Simulation summary

| compound | symmetry | method | remark | energy of mixing from TiTaCo2Al4 and TiTaCo2Ni4 in the Pmm2 structure [meV/atom] |
|---|---|---|---|---|
| Ti2Ta2Co4Al5Ni3 | Cm | PBEsol | doubtful: the cell and its end members may not have kept one structure | 78.02 |